Calculated properties

| Compound | Space group | Theory | Bulk modulus B [GPa] |
|---|---|---|---|
| ordered Mg0.75Hg0.25O | P4/mmm | GGA-PBEsol | 142 |
| Zr2AlSb3 | P-4m2 | GGA-PBEsol | 101 |
| Sc3Se | Cmcm | PET-OMAD-S (machine-learned potential) | 67 |
| stannite ZnAg2SnTe4 | - | GGA-PBEsol | 47 |